Simulation summary

* T-phase (P42/nmc) HfO2 (101) film with 5 layers of metal ions and vacuum on both sides, Miller indices referred to a 3.6 × 3.6 × 5.2 Å cell, 3 NH3 adsorbed per 45 Å² surface cell on each side: r2SCAN+rVV10 (remark: not checked against measurements; it may have no barrier to the lower form; sensitive to the arrangement of H; only metastable; the k-mesh can miss a band edge) bulk-referenced electron affinity (average of the two surfaces) 0.04 eV
* m-Hf0.5Zr0.5O2 (-111) slab in vacuum (P21/c, 5 cation layers), Hf and Zr ordered on alternate planes, bare 2×1 slab: r2SCAN+rVV10 (remark: not checked against measurements; the k-mesh can miss a band edge) bulk-referenced electron affinity (average of the two surfaces) 2.94 eV
* vacuum-separated ZrO2 (001) slab containing 6 cation planes and constructed from the non-centrosymmetric orthorhombic structure (space group Pca2_1), polar axis [001], coverage of 3 H2O per 27 Å² on each face, with 1 H⁺ per 27 Å² shifted from the positive face to the negative face: r2SCAN+rVV10 (remark: not checked against measurements; some molecules are loosely bound and turn easily; sensitive to the arrangement of H; the k-mesh can miss a band edge) electron affinity χ of the positively poled surface, referenced to the bulk conduction band minimum 1.96 eV, EA (bulk band edge, negative polar face) 1.06 eV